Calculated properties

Compound	Symmetry	Case	Functional	Remark	Result
monoclinic B2 O5 Sr1 Zn1	C2	-	DFT (r2SCAN)	-	rms vibrational amplitude of strontium along a single axis at T = 298 K 0.101 angstrom; rms vibrational amplitude of zinc along a single axis at T = 298 K 0.110 angstrom; rms vibrational amplitude of boron along a single axis at T = 298 K 0.092 angstrom; rms vibrational amplitude of oxygen along a single axis at T = 298 K 0.108 angstrom
amorphous AlN	-	substitutional Te impurity at the Al site, site-to-site average	hybrid DFT (HSE06)	this method failed its lab check in oxides; a learned potential made the glass	(+1/+3) defect level above the top of the valence band 0.34 eV
rhombohedral thorium nitride fluoride	R-3m	substitutional S impurity at the N site, at the allowed chemical potentials that minimize its formation energy	r²SCAN with HSE06 band edges	-	midgap formation energy 1.16 eV
IrTeI	P21/m	-	r²SCAN+rVV10	-	electric field gradient (EFG) V$_{zz}$ at iridium nuclei 6.11 ×10²¹ V/m²; quadrupole asymmetry parameter for iridium 0.80; magnitude of the Ir quadrupole coupling constant 121 MHz; highest nuclear quadrupole resonance frequency of iridium 66.4 MHz